YOsIrB2 (space group Fdd2) | DFT (PBE) | elastic shear modulus 51.2 GPa | E 141 GPa
Y7Rh3 (space group P63mc) | DFT (PBE) | elastic shear modulus 21 GPa | E 57 GPa
Li3ScBi2 (space group P-3m1) | r2SCAN meta-GGA | elastic shear modulus 31 GPa | E 75 GPa
alpha-PbO2 (space group Pbcn) | DFT (PBE) | elastic shear modulus 39 GPa | E 104 GPa
Ti3V3Si2B (space group P-62m) | r2SCAN meta-GGA | elastic shear modulus 106 GPa | E 261 GPa
ScIn2 (space group Cmmm) | r2SCAN meta-GGA | elastic shear modulus 41 GPa | E 102 GPa
calcium ferrite (space group Pnma) | r2SCAN+U | elastic shear modulus 96.3 GPa | E 245 GPa
IrCuB (space group Fdd2) | r2SCAN meta-GGA | elastic shear modulus 72 GPa | E 193 GPa
Bi2HgSe4 (space group Cmc21) | r2SCAN+rVV10 | elastic shear modulus 10 GPa | E 28 GPa
palladium cobaltate delafossite | r2SCAN meta-GGA | elastic shear modulus 97 GPa | E 254 GPa
Gd2CuBi2 (space group P63mc) | r2SCAN meta-GGA | elastic shear modulus 32 GPa | E 82 GPa
KNaCrO4 (space group P-1), no spin | r2SCAN meta-GGA | elastic shear modulus 8 GPa | E 22 GPa